r²SCAN ΔSCF on r²SCAN+rVV10 geometries run on adsorbate-free Co (0001) facet, surface Co atom (bonded to 9 Co, and to Si and Cl of the adsorbate; 0.1 Å above the adsorbate-free surface's top heavy atom) beside reacted SiHCl3 (split into Cl2Si (on Co), H (on Co) and Cl (on Co)), 1.19 nm⁻² coverage (remark: its lab check passed, but had no case like this; other products may be lower; about the mean of a spin-split line) finished: Co 2p3/2 core-level shift with respect to the substrate line = -0.12 eV, ΔBE_initial(Co 2p3/2) vs. substrate peak = -0.15 eV, final-state component of the Co 2p3/2 CLS (referenced to the substrate line) = 0.03 eV